[PBEsol on r2SCAN geometries] hexagonal Ti3SiC2 (titanium silicon carbide) (P63/mmc), iridium diffusion via vacancies, on Si's site, paired with a vacancy of Si (remark: not checked against measurements; activation energies built on it missed their lab check): migration barrier within the (001) plane = 0.75 eV, highest transition-state energy among the impurity hops, referenced to the ground-state impurity–vacancy complex = 0.34 eV
[RPBE on r2SCAN geometries] orthorhombic ZrSi2 (zirconium disilicide) (Cmcm), nickel diffusion via vacancies, on Si's site, paired with a vacancy of Si, axes c < a < b (remark: not checked against measurements; activation energies built on it missed their lab check): diffusion barrier along [001] = 0.95 eV, in-plane (010) migration barrier, upper bound = 1.08 eV, Em (3D), upper bound = 1.77 eV, highest transition-state energy among the impurity hops, referenced to the ground-state impurity–vacancy complex = 0.93 eV
[DFT-r2SCAN] tetragonal WSi2 (tungsten disilicide) (I4/mmm), iridium diffusion via vacancies, on W's site, paired with a vacancy of W (remark: not checked against measurements; an upper bound; activation energies built on it missed their lab check): migration barrier within the (001) plane = 6.74 eV, Em (3D), upper bound = 9.02 eV, highest transition-state energy among the impurity hops, referenced to the ground-state impurity–vacancy complex = 4.25 eV
[PBEsol on r2SCAN geometries] tetragonal IrO2 (iridium oxide) (P42/mnm), palladium hopping between interstitial positions (remark: not checked against measurements): diffusion barrier along [001] = 0.13 eV, Em (3D) = 2.01 eV, formation energy of the highest transition state for Pd migration, referenced to bulk Pd = 5.50 eV